Simulation summary

HSE06 predicts that the (001) face of orthorhombic Ti3MoC3 (Cmcm, #63) (10.7 Å thick layer) has a work function of 4.19 eV.